{"compound": "AgPd4Ca5", "space_group": "P4/mmm", "system": "(101)-oriented surface, thickness t = 13.7 Å", "method": "DFT-r2SCAN", "mean nearest-neighbour (NN) spacing [Å]": 2.928, "slab thickness between the outermost nuclei [Å]": 12.97, "minimum interatomic distance [Å]": 2.793}
{"compound": "ZnSrSb2", "space_group": "I4/mmm", "system": "(100)-oriented surface, thickness t = 4.4 Å", "method": "DFT-r2SCAN", "mean nearest-neighbour (NN) spacing [Å]": 2.872, "slab thickness between the outermost nuclei [Å]": 7.492, "minimum interatomic distance [Å]": 2.626}
{"compound": "Co2FeCr", "space_group": "I-4m2", "system": "(100)-oriented surface, thickness t = 3.5 Å", "method": "DFT-PBEsol", "mean nearest-neighbour (NN) spacing [Å]": 2.341, "slab thickness between the outermost nuclei [Å]": 2.654, "minimum interatomic distance [Å]": 2.223}
{"compound": "Pd3Se", "space_group": "I-4", "system": "(110) surface, 14.3 Å film", "method": "DFT-PBEsol", "mean nearest-neighbour (NN) spacing [Å]": 2.455, "slab thickness between the outermost nuclei [Å]": 13.47, "minimum interatomic distance [Å]": 2.359}
{"compound": "AlRh2Mg2", "space_group": "P4/mbm", "system": "(100)-oriented surface, thickness t = 6.3 Å", "method": "DFT-r2SCAN", "mean nearest-neighbour (NN) spacing [Å]": 2.505, "slab thickness between the outermost nuclei [Å]": 5.092, "minimum interatomic distance [Å]": 2.355}
{"compound": "AuPt2", "space_group": "P-3m1", "system": "(0001)-oriented surface, thickness t = 7.0 Å", "method": "DFT-r2SCAN", "mean nearest-neighbour (NN) spacing [Å]": 2.803, "slab thickness between the outermost nuclei [Å]": 4.779, "minimum interatomic distance [Å]": 2.803}
{"compound": "Al5S8", "space_group": "F-43m", "system": "(001) surface, 4.9 Å film", "method": "DFT-r2SCAN", "mean nearest-neighbour (NN) spacing [Å]": 2.297, "slab thickness between the outermost nuclei [Å]": 2.811, "minimum interatomic distance [Å]": 2.288}
{"compound": "Bi2In3La", "space_group": "C2/c", "system": "(001)-oriented surface, thickness t = 18.4 Å", "method": "DFT-r2SCAN", "mean nearest-neighbour (NN) spacing [Å]": 3.117, "slab thickness between the outermost nuclei [Å]": 16.62, "minimum interatomic distance [Å]": 2.983}
{"compound": "Lu2O3", "space_group": "R-3c", "system": "(0001)-oriented surface, thickness t = 7.4 Å", "method": "DFT-HSE06", "mean nearest-neighbour (NN) spacing [Å]": 2.112, "slab thickness between the outermost nuclei [Å]": 5.878, "minimum interatomic distance [Å]": 2.022}
{"compound": "Nb2CuO6", "system": "slab model of the (100) surface, ≈11-Å-thick layer with the outermost O substituted by Se, indices in the ordered crystal's lattice basis", "method": "DFT-PBEsol", "mean nearest-neighbour (NN) spacing [Å]": 1.936, "thickness d from the bottommost to the topmost atom [Å]": 11.68, "separation between a replacement atom and the closest atom in the rest of the thin film [Å]": 2.281}
{"compound": "Y2ZnSn", "space_group": "P21/m", "system": "(010) surface, 8.4 Å film", "method": "DFT-r2SCAN", "mean nearest-neighbour (NN) spacing [Å]": 2.851, "slab thickness between the outermost nuclei [Å]": 6.492, "minimum interatomic distance [Å]": 2.703}
{"compound": "SnO", "space_group": "P212121", "system": "(010) surface, 8.2 Å film", "method": "DFT-HSE06", "mean nearest-neighbour (NN) spacing [Å]": 2.027, "slab thickness between the outermost nuclei [Å]": 7.483, "minimum interatomic distance [Å]": 1.970}
{"compound": "Al2In2AsSb3", "space_group": "P3m1", "system": "(11-20)-oriented surface, thickness t = 6.6 Å", "method": "DFT-r2SCAN", "mean nearest-neighbour (NN) spacing [Å]": 2.623, "slab thickness between the outermost nuclei [Å]": 5.165, "minimum interatomic distance [Å]": 2.406}
{"compound": "Sc3SiSe2", "space_group": "Immm", "system": "(100)-oriented surface, thickness t = 7.6 Å", "method": "DFT-r2SCAN", "mean nearest-neighbour (NN) spacing [Å]": 2.630, "slab thickness between the outermost nuclei [Å]": 6.105, "minimum interatomic distance [Å]": 2.539}
{"compound": "SnAg2SSe2", "space_group": "Cmc2_1", "system": "(010)-oriented surface, thickness t = 7.2 Å", "method": "DFT-HSE06", "mean nearest-neighbour (NN) spacing [Å]": 2.516, "slab thickness between the outermost nuclei [Å]": 5.231, "minimum interatomic distance [Å]": 2.470}
{"compound": "Zr2TiGa2", "space_group": "P4/mbm", "system": "(101) surface, 6.6 Å film", "method": "DFT-PBEsol", "mean nearest-neighbour (NN) spacing [Å]": 2.671, "slab thickness between the outermost nuclei [Å]": 5.314, "minimum interatomic distance [Å]": 2.507}